r2SCAN+U gives BaAgFeF7 [Cc] a n(Ag 4d) per atom summed over filled states of 9.3, a normalized first moment of the occupied Ag 4d projected density of states about the VBM of -2.12 eV, a n(Ba 5p) per atom summed over filled states of 6.0, a normalized first moment of the occupied Ba 5p projected density of states about the VBM of -9.87 eV, a n(Fe 3d) per atom summed over filled states of 5.5 and a normalized first moment of the occupied Fe 3d projected density of states about the VBM of -5.97 eV. DFT (r2SCAN) predicts that LiSnAsF6 [P3] has a r2SCAN band gap without spin-orbit coupling of 4.39 eV. r2SCAN+U gives brown phase BaNd2CuO5 (remark: 4f levels left out) an energy above hull (E_hull) of 0.0 meV per atom, a density ρ of 7.18 g/cm3 and a total magnetic moment μ_tot excluding 4f electrons of 1 μB per formula unit. r2SCAN+U gives MnInCr2O6 [P1] a rigidity modulus of 91.6 GPa, an elastic modulus (E) of 239 GPa, a ν of 0.30, a density ρ of 5.83 g/cm3, an inverse volume compressibility of 200 GPa and a universal elastic anisotropy index of 0.21. DFT (r2SCAN) gives La2Pt6As [C2/m] a R(450 nm) of 47 %, a R(550 nm) of 51 %, a R(633 nm) of 55 % and a R(650 nm) of 55 %. r2SCAN+U gives Y3Fe2Al3O12 [Ia-3d] an energy separation to the next valence band of the same spin of 0.00 eV. DFT (r2SCAN) gives Ba2InRhO6 [Fm-3m] a magnetic moment of 0.20 μ_B/atom. r2SCAN+rVV10 predicts that C3H10Cd2N2Se2 [Cmc21] has an electron effective mass along [001] of 0.36 m₀, a conduction-band effective mass along b of 0.39 m₀ and an effective electron mass in the a direction of 6.2 m₀. r2SCAN+U+rVV10 gives KLiCrCl6 [C2] a distance between the nearest chromium and chlorine atoms of 2.29 Å, a distance between the nearest lithium and chlorine atoms of 2.47 Å and a distance between the nearest potassium and chlorine atoms of 3.06 Å. r2SCAN+rVV10 gives RbTlAu2S2 [Amm2] a n(Rb 4p) per atom summed over filled states of 6.0, a normalized first moment of the occupied Rb 4p projected density of states about the VBM of -10.76 eV, a n(Tl 6s) per atom summed over filled states of 1.9, a normalized first moment of the occupied Tl 6s projected density of states about the VBM of -4.79 eV, a n(Tl 6p) per atom summed over filled states of 1.0 and a n(Au 5d) per atom summed over filled states of 9.5. r2SCAN+rVV10 predicts that CaLa2Sb2 [P4/mbm] has an average net Bader charge per La atom of 1.32 e and an average net Bader charge per Sb atom of -1.77 e. DFT (r2SCAN) gives CaSbO2At [Cmcm] an electron DOS effective mass of 0.91 m₀, an effective density of states in the conduction band at 300 K of 2.2e+19 cm⁻³, an E_CB2 − E_CB1 of 0.30 eV, an effective hole mass of 0.60 m₀, a density of states effective mass of holes of 4.0 m₀ and a Nv at 300 K of 2e+20 cm⁻³.